Calculated properties

Task: estimate the PBEsol ΔSCF on r2SCAN+rVV10 geometries result for a surface Ti atom (bonded to 5 N, and to Cl of the adsorbate; level with the adsorbate-free surface's top heavy atom; one of 5 alike) beside reacted WCl6 (split into Cl4W (on N and Ti) and 2 × Cl (on Ti)) on clean TiN(100) (at a coverage of 0.86/nm²) (remark: its lab check passed, but had no case like this; other products may be lower).
Answer: EB(Ti 2p3/2) − EB(substrate Ti 2p3/2) 0.22 eV

Task: estimate the r2SCAN+rVV10 result for ZnEt2 adsorbed on AlN(0001), with three F for every four top Al atoms (non-dissociative adsorption, θ = 1.00 nm⁻²) (remark: the slab has an unscreened polarization field; at best metastable, as a reacted form is lower in r2SCAN+rVV10; a bond of the surface opens).
Answer: net charge of the adsorbed species by Bader partitioning 0.07 e and adsorption-induced vacuum level shift -0.42 eV

Task: estimate the r²SCAN result for the Mg–K complex (Mg_Si–K_i) in α-quartz SiO2 (space group P3_221, trigonal) (charge-state-specific ground-state geometry) (remark: depends on the cell's size; not checked against measurements).
Answer: ΔV_rel (q = -1, EF = EV) 55.9 Å^3, Ω_rel for q = -1 with EF at the conduction-band minimum 41.0 Å^3, strain derivative of the defect formation energy, dE_f/dε, for biaxial tension in the (001) plane, q = -1, EF at the VBM -272 meV/%, strain derivative of the defect formation energy for uniaxial stress along [100] (tensile strain positive), charge state -1, EF at the VBM, minimum over defect orientations -162 meV/% and max ∂E_form/∂ε for [100] uniaxial stress, tension positive, maximum taken over orientations, charge state q = -1, εF = VBM -40 meV/%

Task: estimate the HSE06 on r2SCAN geometries result for an O atom (bonded to 1 Ga and 2 Zn; 3.35 Å from the defect) at interstitial H (charge +1; as a hydroxyl; nearest metals Ga at 2.4 Å, Zn at 2.5 Å, Ga at 2.6 Å, Ga at 3.0 Å and Ga at 3.1 Å) in a-GaZnO (Ga:Zn = 2:1) (remark: such values missed their lab check; a learned potential made the glass; the sign means little, as η is near 1).
Answer: oxygen-17 quadrupolar coupling C_Q -5.03 MHz

Task: estimate the ωB97M-V/SMD//B3LYP-D4 result for the first saddle point for oxidation of the Si-Ge bond of SiH(GeH3)(OH)-GeH3, a cluster model of SiGe, by H2SO5 in water (3 further explicit waters, etchant at 1 mol/L, its parts already together, multistep oxidation; at this point: Si-O forms and H transfer).
Answer: Wiberg index of the scissile Si–Ge bond to the leaving group 0.98, charge of the central Si in Knizia's intrinsic atomic orbital scheme 0.71 e and intrinsic atomic orbital (IAO) charge of the departing germanium 0.23 e

Q: What does DD-r2SCAN give for a N-vacancy complex (N_Ge–V_Ge) in Ge-I (charge-state-specific ground-state geometry)?
A: The lowest principal value of the defect elastic dipole, q = -2, Fermi energy at the valence-band maximum (expansion positive) is -24.9 eV, the elastic dipole tensor, middle principal component, q = -2, EF at VBM, positive if the defect expands the lattice is -16.4 eV and the highest principal component of the elastic dipole tensor, P_max (charge state -2, Fermi level at the valence band maximum, positive for expansion of the host) is -4.8 eV.

Task: estimate the r²SCAN result for an In atom (with a share of the trapped electrons; neighbours O at 2.07, 2.21, 2.27 and 2.46 Å; nearest metal Zn at 2.55 Å; 1.76 Å from the defect) at an O vacancy (charge 0; the missing O was bonded to 1 In and 2 Zn; nearest metals Zn at 1.2 Å, In at 1.8 Å, Zn at 2.5 Å, Zn at 3.3 Å and Zn at 3.3 Å) in amorphous oxide with a metal composition of In:Ga:Zn = 2:1:3 (remark: not checked against measurements; a learned potential made the glass; with the core hole its sign may differ).
Answer: initial-state In 1s core-level binding energy shift relative to the In average in the defect-free film 0.27 eV and initial-state In 1s core-level binding energy shift relative to the same atom in the defect-free structure 0.51 eV

Q: What does vdW-DF2 give for MoCl5 on bare θ-phase TaN(0001) terminating in Ta (coverage 1.12 per nm², reacted: split into MoCl2 (on Ta) and 3 × Cl (on Ta), 3 Mo-Cl bonds opened) (remark: the surface is metastable, as it has a lower form)?
A: The closest bonding distance of adsorbate Mo to surface Ta is 2.60 Å.

Q: What does r2SCAN+rVV10 give for Mo_6 on clean Si(100)-p(2×2) with buckled dimers (remark: this method missed its lab check; reactions weren't searched for, so a lower one may exist)?
A: The relative energy of the surface-bond-cleaving geometry versus the lowest-lying intact geometry is -1.00 eV.

Q: What does DD-PBE0 on HSE06 geometries give for the Hf–Zr complex (Hf_Al–Zr_Al) in sapphire (Al2O3) (charge -1, spin 1/2, about C1 symmetry, nucleus: Zr with 6 O at 2.08 to 2.23 Å, part of the defect and with the most spin)?
A: The integrated spin magnetization in the atom's Voronoi volume is 0.384 electrons.

Q: What does BEEF-vdW on rev-vdW-DF2 geometries give for an ordered monolayer of the sulfonic acid C10H5F17O3S (R-SO3H → RSO3* + H*, R = 1H,1H,2H,2H-perfluorodecyl, H* on a surface anion) on bare monoclinic HfO2(001) (1.9 molecules per nm², 1 per cell) (remark: not checked against measurements; the surface may rebuild to a lower form; includes a rearrangement of the surface)?
A: The SAM formation energy per molecule vs the unfunctionalized surface and gas-phase precursor (negative if exothermic) is -3.42 eV.

Q: What does harmonic transition-state theory on RPBE//rev-vdW-DF2 give for *CH3CH2OH → *CH3CH2O + *H on CH2CHCH2*-precovered Rh(111), 3.0 CH2CHCH2* nm⁻² (supercell area of 1.01 nm²) (remark: the reactant is unbound in this method, so this means little)?
A: The lg(k_fwd/s⁻¹) at 200 °C is 3.3, the lg(k_fwd/s⁻¹) at 300 °C is 4.8 and the lg(k_fwd/s⁻¹) at 400 °C is 5.9.